Calculated properties

hexagonal Al2B2N2AsP [P-6m2], superlattice period 1 + 1
functional: PBE+D3(BJ)
formation energy: -0.29 eV/atom

rhombohedral ordered Hf1.5Zr1.5CN [R-3], superlattice period 2 + 2
functional: PET-OMat-S (machine-learned potential)
formation energy: -1.10 eV/atom

cubic BaSnO3 [Pm-3m]
functional: DFT (PBE)
remark: doubtful: it includes the strain energy of another functional's geometry
formation energy: -2.02 eV/atom

trigonal ordered Cd0.25Mg0.25Zn0.5S [P3m1]
functional: PET-OMat-S+D3(BJ) (machine-learned potential)
formation energy: -0.96 eV/atom

orthorhombic ordered Hg0.5Zn0.5Se0.5Te0.5 [Pmm2]
functional: PBE+D3(BJ)
remark: doubtful: it includes the strain energy of another functional's geometry
formation energy: -0.29 eV/atom

rhombohedral ordered TlAl0.5Ga0.5SeTe [R3m], superlattice period 2 + 2
functional: DFT-LDA
remark: doubtful: it includes the strain energy of another functional's geometry
formation energy: -0.23 eV/atom

millerite-type NiSe
functional: PET-OMat-S (machine-learned potential)
formation energy: -0.27 eV/atom
experimental value: NiSe (phase not stated): formation enthalpy -14.7 kcal/mol (precipitated)

cubic Rb2Se
functional: PET-OMat-S (machine-learned potential)
formation energy: -1.06 eV/atom